{"compound": "Fe on In's site near the interface of amorphous HfO2 on amorphous In3GaZn2O8", "system": "0.7 Å into the amorphous In3GaZn2O8 from interface 2, at a site bonded to 6 O", "method": "TASK", "remark": "one site in one model; one charge is only metastable; the glass itself may hold the carrier", "transition level above valence band of amorphous In3GaZn2O8 (0/-1) [eV]": 2.37}
{"compound": "substitutional nitrogen (N_O) with additional hydrogen near the a-Al2O3/a-In3GaZn2O8 heterointerface", "system": "0.1 Å from interface 1 on the amorphous In3GaZn2O8 side", "method": "HSE06 hybrid DFT", "remark": "one site in one model; a metastable level; the passivant doesn't stay bonded at the defect; includes a wider rearrangement of the stack; this method missed its lab check", "transition level above valence band of amorphous In3GaZn2O8 (+3/+2) [eV]": 1.16}